First-principles data

[HSE06 hybrid DFT] Cs2RbScF6 in Fm-3m: theoretical bandgap energy = 8.65 eV
[DFT (PBEsol)] tetragonal RhPdGa in I4mm: density of electronic states g(E) within roughly 0.4 eV on either side of the Fermi level = 0.678 states/eV per atom
[DFT-LDA] rhombohedral SiTe (silicon monotelluride) in R-3m, two-dimensional crystal, 1 monolayer: cleavage energy = 0.20 J/m2
[r2SCAN meta-GGA] orthorhombic Ti2Ta2CoRu3Al8 in Fmm2: volume = 15.4 Å3/atom
[DFT (PBEsol)] trigonal LaMnSbO6 in P312, (11-20) surface, 10.2 Å thin film: EA = 5.03 eV
[BEEF-vdW] orthorhombic Ca5Hg3 in Fmmm, substitutional Ga on the Hg site (9-fold site), substituted fraction x = 1/12: density of electronic states g(E) within roughly 0.4 eV on either side of the Fermi level = 0.914 states/eV per atom
[r2SCAN+SOC] La9Al3N2 in P-3m1, Ga substituting for Al (site 2 of 2), 1 in 6: density of electronic states g(E) within roughly 0.4 eV on either side of the Fermi level = 0.807 states/eV per atom
[DFT (PBEsol)] hexagonal ScAuSn in P-62m: density of electronic states g(E) within roughly 0.4 eV on either side of the Fermi level = 0.623 states/eV per atom
[PET-OMAD-S (machine-learned potential)] rhombohedral ordered Ba2IrAl0.75Ga0.25 in R3m: formation energy = -0.35 eV/atom
[DFT (PBEsol)] monoclinic NiCu2Al2 in Cm, (0 1 0) surface, 5.3 Å thin film (remark: doubtful): density of electronic states g(E) within roughly 0.2 eV on either side of the Fermi level = 0.400 states/eV per atom
[N12-SX] tetragonal ordered HgS0.5Te0.5 in I-42d, (1 1 0) surface, 8.8 Å thin film: EA = 3.99 eV
[MACE-MPA-0 (machine-learned potential)] Pb4SSe3 in P4/mmm: volume = 29.5 Å3/atom
[optB88-vdW] tetragonal ScZr3Cu4 in P4/mmm, (1 1 0) surface, 4.5 Å thin film: electron work function = 3.60 eV
[DFT (PBEsol)] rhombohedral ordered Cs0.8K0.2H in R-3m, (11-20) surface, 8.6 Å thin film: E_vac − E_VBM = 2.99 eV
[DFT (PBEsol)] enargite Cu3AsS4, substitutional Ga on the Cu site (site 1 of 2), substituted fraction x = 1/12: substitution energy E_sub = -0.11 eV
[DFT (PBEsol)] tetragonal Li2MgTiO4 in I-4m2 (remark: without LO-TO splitting): highest Γ-point phonon frequency = 566 1/cm
[HSE06 hybrid DFT] tetragonal YScVAsO8 in I-4m2: formation energy = -2.78 eV/atom
[DFT (PBEsol)] TiMnCoGa in F-43m, neutral Ga-on-Ti antisite, 32-atom cell, from the pure elements: defect formation energy = 0.65 eV
[HSE06 hybrid DFT] hexagonal Sr2Zn2HgAl in P-6m2 (remark: doubtful: it includes the strain energy of another functional's geometry): mixing energy relative to Sr2Zn3Al and Sr2Hg3Al in the P-6m2 structure = -11.48 meV per atom
[MS1] orthorhombic AgSn5 in Fmmm, substitutional In on the Ag site, substituted fraction x = 1/4 (remark: doubtful: it includes the strain energy of another functional's geometry): substitution energy E_sub = 0.25 eV
[DFT (PBEsol)] monoclinic InGeTe3 in P21/m, (1 0 0) surface, 11.1 Å thin film: mean nearest-neighbour (NN) spacing = 2.749 angstrom, height difference between the highest and lowest nuclei in the film = 9.820 angstrom, shortest nearest-neighbor distance = 2.655 angstrom
[optB88-vdW] rhombohedral Ca2RhIn3 in R-3m, neutral Ca on the Rh site, 24-atom cell, chemical potentials of the pure elements (remark: doubtful: it includes the strain energy of another functional's geometry): defect formation energy = 0.64 eV
[r2SCAN meta-GGA] cubic Fr2ScInCl6 in Fm-3m: volume = 33.7 Å3/atom
[r2SCAN+SOC] orthorhombic ordered ScSe0.25S0.75 in Cmmm, neutral Se vacancy, 32-atom supercell: density of electronic states g(E) within roughly 0.4 eV on either side of the Fermi level = 0.499 states/eV per atom